DFT results

UPuFeRu in F-43m was studied in r²SCAN, where its Pu 5f orbital occupancy per atom equals 5.4, its band center ε_5f − E_F of occupied Pu states equals -1.12 eV, its Fe 3d orbital occupancy per atom equals 6.5, its band center ε_3d − E_F of occupied Fe states equals -2.83 eV, its Ru 4d orbital occupancy per atom equals 7.1 and its band center ε_4d − E_F of occupied Ru states equals -2.60 eV.

CaZrZn in I4/mmm was studied in r²SCAN, where its unscreened plasma energy of the conduction electrons equals 3.15 eV, its minimum principal-axis bare plasma energy ħω_p,min equals 1.43 eV, its energy of the lowest plasmon mode equals 12.82 eV, its −ε′/ε″ (633 nm) equals 0.36, its solar absorptance of an opaque sample equals 42 % and its T_lum (film thickness 10 nm) equals 30 %.

Within r²SCAN, trigonal V6C5 is found to have a mean net atomic charge of V from Bader analysis of 1.43 e and a mean net atomic charge of C from Bader analysis of -1.72 e.

TaP2Se6 in R3 was studied in r2SCAN+rVV10 (remark: metallic, and in good metals electrons carry most of the heat), where its B/G equals 1.19, its longitudinal sound velocity equals 2.82 km s⁻¹, its transverse acoustic velocity equals 1.78 km s⁻¹, its Debye-averaged speed of sound equals 1.96 km s⁻¹, its Debye temperature equals 200 K and its minimum lattice thermal conductivity equals 0.42 W/m·K.

Within r²SCAN, Ca2NiPd3Ge4 in P-4m2 is found to have an unscreened plasma energy of the conduction electrons of 5.20 eV, a minimum principal-axis bare plasma energy ħω_p,min of 3.26 eV, an energy of the lowest plasmon mode of 13.45 eV, a −ε′/ε″ (633 nm) of 0.97, a solar absorptance of an opaque sample of 32 % and a T_lum (film thickness 10 nm) of 41 %.

Within HSE, Ba4N2HCl in R-3m is found to have a calculated minimum direct band gap of 1.99 eV and a calculated band gap with SOC of 1.92 eV.

TaRh6Pt5 in Cmmm was studied in r²SCAN, where its product of resistivity and electron mean free path along the least favourable axis equals 9.75 ×10⁻¹⁶ Ω m².

MnGaICl4 in C2/m was studied in r2SCAN+U+rVV10, where its Mn spin moment magnitude (with SOC) equals 4.43 μB.

Sr12Cu5In in Immm was studied in r²SCAN, where its product of resistivity and electron mean free path along the least favourable axis equals 54.1 ×10⁻¹⁶ Ω m².

SrPd4CuSn2 in R-3m was studied in r²SCAN, where its Pd 4d orbital occupancy per atom equals 9.4, its band center ε_4d − E_F of occupied Pd states equals -3.21 eV, its Cu 3d orbital occupancy per atom equals 9.8, its band center ε_3d − E_F of occupied Cu states equals -2.45 eV, its Sn 5s orbital occupancy per atom equals 1.4 and its band center ε_5s − E_F of occupied Sn states equals -7.98 eV.

Y4CuAg2Al in R-3m was studied in r²SCAN, where its unscreened plasma energy of the conduction electrons equals 3.62 eV, its energy of the lowest plasmon mode equals 11.88 eV, its −ε′/ε″ (633 nm) equals 0.09, its solar absorptance of an opaque sample equals 45 %, its T_lum (film thickness 10 nm) equals 38 % and its bandwidth of hyperbolic dispersion equals 0.00 eV.

Sc3Rh2Au in P4/mmm was studied in r²SCAN, where its interband contribution to ε_2 at 0.5 eV equals 70, its interband contribution to ε_2 at 0.75 eV equals 32, its interband contribution to ε_2 at 1 eV equals 22, its interband contribution to ε_2 at 1.25 eV equals 21, its interband contribution to ε_2 at 1.5 eV equals 13 and its interband contribution to ε_2 at 2 eV equals 7.5.